Within r²SCAN, a Zn atom (bonded to 4 O at 1.92 to 2.08 Å) in a-InGaZnO (In:Ga:Zn = 2:1:3) (defect-free, quenched sample 4) (remark: such values missed their lab check; a learned potential made the glass) is found to have a ⁶⁷Zn quadrupole coupling C_Q (eQV_zz/h) of 20.3 MHz and a η_Q of 0.84.